Calculated properties

[r²SCAN] orthorhombic InTi3C (Cmcm, orthorhombic): nearest neighbours (Ti–C) = 2.10 Å, nearest neighbours (Ti–In) = 2.85 Å